Simulation summary

r2SCAN meta-GGA predicts that ordered Ta₀.₈Nb₀.₂C (space group R3̄m) has a bulk modulus of 332 GPa.
the study of a defect in HSE06 (with r²SCAN's lattice and size correction) predicts that As on Ti's site in orthorhombic Y2TiO5 (space group Pnma) has a As's donor level below the conduction-band bottom, by HSE06 of 1.48 eV, a defect's acceptor level by HSE06, above the valence-band top of 3.75 eV and a defect's deepest level by HSE06, from the nearer band edge of 1.48 eV.
r2SCAN meta-GGA gives Eu₂Pd₃Ag₁₄ (123̄2) (space group R3̄m) a surface energy of 1.00 J/m².
r²SCAN+rVV10 predicts that HgSO₄ (space group Pmn2₁) has a bulk modulus of 79 GPa.
r2SCAN meta-GGA predicts that BaIr₄Sb₁₂ (space group Im3̄) has a magnetic moment of 0.00 μB per atom.
r2SCAN meta-GGA predicts that TaGa₃ (space group P6/mmm) has a shear modulus of 90.8 GPa and a Young's modulus of 224 GPa.
DFT (PBEsol) predicts that ordered Hf₀.₅Zr₀.₅Fe₂Si (210) (space group P4/mmm) (no spin) (remark: may be polar) has a surface energy of 2.77 J/m².
HSE06 hybrid DFT gives TiO₂ (space group Pbcn) a computed band gap of 3.70 eV. When TiO2 (phase not stated) is measured, the band gap is 3.12 eV (300 K).
r2SCAN meta-GGA predicts that Na₂Si₂O₅ (space group Pccn) has a bulk modulus of 52 GPa.
r2SCAN meta-GGA gives CsTlMgSnO₄ (space group R3c) a density of 5.96 g/cm³, an energy above competing phases of 92 meV/atom and a cohesive energy of 4.19 eV/atom.
r2SCAN meta-GGA predicts that the (0001) surface of Be7Al2C2N4 (space group R-3c) (remark: may be polar) has a surface energy of 1.61 J/m².
r²SCAN+U gives CaFeMoSb₂(PO₄)₆ (space group R3) (remark: the magnetic order is undecided) a largest atomic moment of 4.07 μB, a magnetisation of 0.05 T and a lead of parallel spins over the best other order of -1.7 meV per magnetic atom.
HSE06 hybrid DFT predicts that ordered Mg₀.₂Zn₀.₈Se (space group Pmn2₁) has a computed band gap of 2.41 eV.
RPBE gives SrCa3Y2Hf8Cu3Te6 (space group I4/mmm) (compare: mixture) a volume in RPBE of 26.78 Å³ per atom and a formation energy in RPBE of -0.824 eV per atom.
HSE06 hybrid DFT predicts that ordered In₀.₂₅Al₀.₇₅N (space group P4̄3m) has a computed band gap of 3.75 eV.
r2SCAN meta-GGA predicts that Zn4Be3Si3O13 (space group P-43n) has a formation energy of -2.53 eV per atom.